Computed values

At the RPBE//rev-vdW-DF2 level, the reaction N2H4* → 2 NH2* on Rh(111) precovered with 1.9 (MeCp) per nm² (slab cell with a surface area of 1.57 nm²) (remark: the clean surface's cell may differ in width) shows a transition-state destabilisation relative to the clean surface, both energies referenced to the gas (positive = less stable) of 0.56 eV. At the rev-vdW-DF2//r2SCAN+rVV10 level, the ligand transfer Cl* + Al(CH3)3 → CH3* + AlCl(CH3)2, which hands CH3 to a top Ga atom (originally bonded to 3 N and 2 Cl) on GaN(0001) with three Cl for every four top Ga atoms (1.05 nm² slab cell) (remark: r2SCAN+rVV10 missed its lab check on barriers; the polar slab has an unscreened field; the saddle may be that of another motion) shows an activation energy from the initial state of 0.84 eV, a transition-state energy relative to the separated reactants of 0.43 eV, an E_TS − E_products(ads) of 1.21 eV and an overall barrier height with desorption, max(E_j − E_i) for state j after state i of 0.84 eV. According to ωB97M-V/SMD//B3LYP-D4 with no outer waters, [Pt(C3H3O4)(H2O)3]⁺ in aqueous solution (square planar, singlet, ligand bound by 1 carboxyl O, protonated at carboxyl O; ligand, in any protonation state: malonate) has a Pt IAO atomic charge of 0.94 e, a total IAO charge on the malonate ligand of -0.54 e, an average net charge per water ligand from IAO population analysis of 0.20 e and an IAO charge on the most positive H of 0.456 e. At the harmonic transition-state theory on optB88-vdW//rev-vdW-DF2 level, the reaction Ru(C2H5)Cp(CO)2* → Ru(CH3CH)Cp(CO)2* + H* on Ru(10-15) precovered with 1.8 (Cp) per nm² (slab cell with a surface area of 1.69 nm²) (remark: the same calculation in rev-vdW-DF2 missed its lab check on clean surfaces' barriers; the barrier may be far too high, as the path may not begin at the reactant's lowest pose; may be too fast, as any rise to the separated fragments isn't counted) shows a base-10 logarithm of the forward reaction rate constant in s⁻¹ at 200 °C of 8.1, a base-10 logarithm of the forward reaction rate constant in s⁻¹ at 300 °C of 8.9, a base-10 logarithm of the forward reaction rate constant in s⁻¹ at 400 °C of 9.4 and a common logarithm of the reaction probability per surface collision from the gas phase at 300 °C, layer blocking not included of 0.0. According to RPBE on rescaled r2SCAN geometries, a freestanding 1.12-nm-thick (111)-oriented thin film of AlOs in Pm-3m, no. 221 (13-atomic-layer slab, Al termination on both surfaces, 300 K, current ∥ [1-21]) (remark: not checked against measurements) has a G_ball/W of 11.1 G₀/nm, a ballistic Landauer conductance per cross-sectional area G/A of 0.757 ×10¹⁵ S/m², a ballistic conductance per unit area normalised by its bulk value of 0.565 and a conductivity relative to bulk at the same constant relaxation time of 0.288. According to r2SCAN meta-GGA, a free-standing 2.8 nm thick (001) film of Al3Zr in I4/mmm (D023 structure, 19 atomic layers, both faces Al-terminated and cut 2.14 Å above the next Al/Zr layer, 300 K, current along [010], by projection on atomic spheres) has a fraction of the ballistic conductance carried by layer 7 from the top (Al) of 2.3 %, a fraction of the ballistic conductance carried by layer 8 from the top (Al) of 1.2 %, a fraction of the ballistic conductance carried by layer 9 from the top (Zr) of 10.1 % and a fraction of the ballistic conductance carried by layer 10 from the top (Al) of 2.2 %. At the r2SCAN meta-GGA level, an O vacancy near the interface of amorphous ZrO2 on amorphous Al2O3 (0.1 Å into the amorphous Al2O3 from interface 1, at a site bonded to 2 Al + 1 Zr) (remark: one site in one model; includes a wider rearrangement of the stack; not converged with the cell's size; a lower structure may be missing; the same calculation in HSE06 missed its lab check) shows an effective U for charge state +1 of -1.23 eV. According to ωB97M-V/C-PCM//B3LYP-D4, the aqueous cleavage of the Si-F bond of Si(OH)3-F by acid hydrolysis with H3O⁺ (1 further explicit water, etchant at 1 mol/L, associative path) (remark: this method missed its lab check; the change with temperature is unreliable; with so few waters the barrier may be far off) has a lg(k/s⁻¹) per bond from Eyring theory at 80 °C and c(etchant) = 1 mol/L of -4.2 and a lg(k/s⁻¹) per bond from Eyring theory at 160 °C and c(etchant) = 1 mol/L of -2.4.